Calculated properties

RbMoReAs2 (P-6m2) by r2SCAN meta-GGA → density ρ 5.89 g/cm³, formation energy ΔE_cp relative to the most competing phases -15 meV atom⁻¹, energy of cohesion 4.31 eV/atom
RbNaMn2P2 (rubidium sodium manganese phosphide) (P4/nmm) by r2SCAN meta-GGA → density ρ 3.55 g/cm³, formation energy ΔE_cp relative to the most competing phases 2 meV atom⁻¹, energy of cohesion 3.19 eV/atom
RuReBr6 (ruthenium rhenium bromide) (P-31m) by r2SCAN+rVV10 → density ρ 5.84 g/cm³, formation energy ΔE_cp relative to the most competing phases 53 meV atom⁻¹, energy of cohesion 3.32 eV/atom
Rb3AuO (rubidium gold oxide) (Cmcm), spin polarization neglected by r2SCAN meta-GGA → density ρ 4.84 g/cm³, energy of cohesion 2.46 eV/atom
KSmSe4 (potassium samarium selenide) (P4/nbm) by DFT (PBE) → density ρ 4.94 g/cm³, formation energy ΔE_cp relative to the most competing phases 1 meV atom⁻¹
CaLuNi3Si5 (calcium lutetium nickel silicide) (Ima2) by DFT (PBE) → density ρ 5.87 g/cm³, formation energy ΔE_cp relative to the most competing phases -13 meV atom⁻¹, energy of cohesion 4.99 eV/atom, Fermi-level density of states 0.21 per eV per atom
Fe2F7 (iron fluoride) (P21) by r2SCAN+U → density ρ 3.56 g/cm³, formation energy ΔE_cp relative to the most competing phases 68 meV atom⁻¹
CsMgAlF6 (cesium magnesium aluminum fluoride) (F-43m) by r2SCAN meta-GGA → density ρ 3.94 g/cm³, formation energy ΔE_cp relative to the most competing phases 214 meV atom⁻¹, energy of cohesion 4.79 eV/atom
YFe7Al5 (Imm2) by DFT (PBE) → density ρ 5.65 g/cm³, formation energy ΔE_cp relative to the most competing phases 15 meV atom⁻¹, energy of cohesion 4.60 eV/atom, Fermi-level density of states 0.59 per eV per atom
Ba2HfO4 (I4/mmm) by r2SCAN meta-GGA → density ρ 7.34 g/cm³, formation energy ΔE_cp relative to the most competing phases -10 meV atom⁻¹, energy of cohesion 6.54 eV/atom
CoMoCl5 (cobalt molybdenum chloride) (C2/m) by r2SCAN+U → density ρ 3.22 g/cm³, formation energy ΔE_cp relative to the most competing phases 19 meV atom⁻¹
CsCl-type RhBe by r2SCAN meta-GGA → density ρ 8.80 g/cm³, energy of cohesion 5.25 eV/atom, Fermi-level density of states 0.616 per eV per atom [lab value: density = 9.036 g/cm³ (X-ray density)]
RbBiP2O7 (P1) by r2SCAN meta-GGA → density ρ 4.33 g/cm³, formation energy ΔE_cp relative to the most competing phases 37 meV atom⁻¹, energy of cohesion 4.91 eV/atom
NaMn2InS4 (sodium manganese indium sulfide) (P-3m1) by r2SCAN meta-GGA → density ρ 3.68 g/cm³, formation energy ΔE_cp relative to the most competing phases 14 meV atom⁻¹, energy of cohesion 3.82 eV/atom
Cs2Hg2O3 (cesium mercury oxide) (Imm2) by r2SCAN meta-GGA → density ρ 5.67 g/cm³, formation energy ΔE_cp relative to the most competing phases 65 meV atom⁻¹, energy of cohesion 2.42 eV/atom
Cs2HgF4 (cesium mercury fluoride) (I4/mmm) by r2SCAN+rVV10 → density ρ 5.91 g/cm³, formation energy ΔE_cp relative to the most competing phases -16 meV atom⁻¹, energy of cohesion 3.29 eV/atom
KNa2Cu3Te3 (P4/nmm) by r2SCAN+rVV10 → density ρ 5.17 g/cm³, formation energy ΔE_cp relative to the most competing phases 62 meV atom⁻¹, energy of cohesion 3.14 eV/atom
(AsH2Cl)(PH2Cl) (P1) by r2SCAN+D4 → density ρ 2.16 g/cm³, formation energy ΔE_cp relative to the most competing phases 128 meV atom⁻¹
Fe4Cl13 (P-1) by r2SCAN+rVV10 → density ρ 2.72 g/cm³, formation energy ΔE_cp relative to the most competing phases 71 meV atom⁻¹, energy of cohesion 3.19 eV/atom
Rb2O2 (rubidium oxide) (Immm) by r2SCAN+rVV10 → density ρ 3.92 g/cm³, formation energy ΔE_cp relative to the most competing phases -96 meV atom⁻¹, energy of cohesion 3.02 eV/atom [lab value: density = 3.6 g/cm³]
Li2TcBr6 (lithium technetium bromide) (P312) by r2SCAN+rVV10 → density ρ 4.39 g/cm³, formation energy ΔE_cp relative to the most competing phases 11 meV atom⁻¹, energy of cohesion 3.16 eV/atom
AcTe2S (Cmcm) by optB86b-vdW → density ρ 7.10 g/cm³, formation energy ΔE_cp relative to the most competing phases -38 meV atom⁻¹, Fermi-level density of states 0.17 per eV per atom
Y2HgGe2 (yttrium mercury germanide) (P4/mbm) by r2SCAN meta-GGA → density ρ 7.75 g/cm³, energy of cohesion 4.07 eV/atom, Fermi-level density of states 0.363 per eV per atom
KPO2F2 (Pnma) by r2SCAN+rVV10 → density ρ 2.64 g/cm³, formation energy ΔE_cp relative to the most competing phases 9 meV atom⁻¹, energy of cohesion 4.73 eV/atom
intermetallic LaAu2 (P6/mmm) by DFT (PBE) → density ρ 11.96 g/cm³, formation energy ΔE_cp relative to the most competing phases -62 meV atom⁻¹, energy of cohesion 4.26 eV/atom, Fermi-level density of states 0.80 per eV per atom
La2CoAlO6 (R-3) by r2SCAN+U → density ρ 6.99 g/cm³, formation energy ΔE_cp relative to the most competing phases -1 meV atom⁻¹
Mg2BeN2 (magnesium beryllium nitride) (P21/c) by r2SCAN meta-GGA → density ρ 2.70 g/cm³, energy of cohesion 4.33 eV/atom
BaErAgSe3 (barium erbium silver selenide) (Cmcm) by r2SCAN meta-GGA → density ρ 6.70 g/cm³, formation energy ΔE_cp relative to the most competing phases -13 meV atom⁻¹
Ir2NiSi (iridium nickel silicide) (Pnma) by DFT (PBE) → density ρ 14.75 g/cm³, formation energy ΔE_cp relative to the most competing phases 9 meV atom⁻¹, energy of cohesion 6.39 eV/atom, Fermi-level density of states 0.80 per eV per atom
BaNiH3 (barium nickel hydride) (Pm-3m) by r2SCAN meta-GGA → density ρ 5.87 g/cm³, formation energy ΔE_cp relative to the most competing phases 101 meV atom⁻¹, energy of cohesion 3.10 eV/atom, Fermi-level density of states 0.23 per eV per atom
BaBO2Cl (P21) by r2SCAN meta-GGA → density ρ 3.75 g/cm³, formation energy ΔE_cp relative to the most competing phases 6 meV atom⁻¹, energy of cohesion 5.93 eV/atom
LaCoO3 (lanthanum cobalt oxide) (R-3c) by r2SCAN+U → density ρ 7.05 g/cm³ [lab value: density = 7280 kg/m³, or 7.28 g/cm³ (298 K, from lattice constants)]